Calculated properties

Compound & Symmetry & Functional & Remark & Pugh's ductility index (B/G) & Longitudinal elastic wave velocity (v$_{l}$) [km s⁻¹] & Transverse sound velocity [km s⁻¹] & Mean sound speed [km s⁻¹] & θ$_{Debye}$ [K] & Minimum phonon thermal conductivity [W/(m K)] \\
\hline
tetragonal Ga$_{2}$ZnAgY & I-4m2, #119 & DFT-r2SCAN & metallic, and in good metals electrons carry most of the heat & 2.12 & 4.52 & 2.43 & 2.71 & 304 & 0.74 \\